Calculated properties

[r2SCAN] rhombohedral NdAg3Te3 (11-23) (R-3, #148): surface formation energy = 0.2 J m⁻²
[r2SCAN] monoclinic Na2Mg2O3 (10-2) (P21/c, #14): surface formation energy = 0.8 J m⁻²
[r2SCAN+rVV10] triclinic TlTeSe2 (1-10) (P-1, #2) (remark: perhaps lowered by a distortion): surface formation energy = 0.2 J m⁻²
[r2SCAN] CdSnGeAsP (P1), (112) surface: surface formation energy = 0.7 J m⁻²
[r2SCAN] tetragonal NdFe2Ge2 (001) (I4/mmm, #139): surface formation energy = 1.5 J m⁻²
[r2SCAN] monoclinic Cd2Sn2As3P (40-1) (C2, #5): surface formation energy = 0.7 J m⁻²
[r2SCAN] Ga2GeSe (I-42d), (112) surface: surface formation energy = 0.8 J m⁻²
[r2SCAN+rVV10] SrWN3 (P21/c), (110) surface (remark: perhaps lowered by a distortion): surface formation energy = 1.1 J m⁻²
[r2SCAN] Nb2CAs MAX phase (10-11): surface formation energy = 2.0 J m⁻²
[r2SCAN] Gd(OH)3 (P63/m), (12-30) surface: surface formation energy = 0.4 J m⁻²
[r2SCAN+rVV10] rhombohedral GdBiTe3 (0001) (R3m, #160): surface formation energy = 0.2 J m⁻²
[r2SCAN] trigonal NaSc2S3 (0001) (P-3m1, #164): surface formation energy = 0.7 J m⁻²
[r2SCAN] orthorhombic Bi3InO6 (110) (Cmc21, #36): surface formation energy = 0.3 J m⁻²
[r2SCAN] Hf2N (P42/mnm), (110) surface: surface formation energy = 2.4 J m⁻²
[r2SCAN] orthorhombic Y3CTe (041) (Cmcm, #63): surface formation energy = 0.9 J m⁻²
[r2SCAN] tetragonal Ba5Bi3O (100) (I4/mcm, #140): surface formation energy = 0.4 J m⁻²
[r2SCAN+rVV10] monoclinic TlSeS (100) (C2, #5) (remark: perhaps lowered by a distortion): surface formation energy = 0.3 J m⁻²
[r2SCAN+rVV10] orthorhombic Zr2CuGe4 (041) (Cmcm, #63): surface formation energy = 1.7 J m⁻²
[r2SCAN] trigonal DySnSbO6 (0001) (P312, #149): surface formation energy = 1.4 J m⁻²
[r2SCAN] tetragonal Fe5Sn2B (211) (I4/mcm, #140): surface formation energy = 0.9 J m⁻²
[r2SCAN] tetragonal MgIn2SnN4 (111) (I-42m, #121) (remark: may be polar): surface formation energy = 2.0 J m⁻²
[r2SCAN] monoclinic KCaBiCl6 (100) (P21, #4) (remark: perhaps lowered by a distortion): surface formation energy = 0.2 J m⁻²
[r2SCAN] rhombohedral NiPtF6 (01-12) (R-3, #148) (remark: may be polar): surface formation energy = 1.1 J m⁻²
[r2SCAN] Ca3Zn (Cmcm), (001) surface: surface formation energy = 0.5 J m⁻²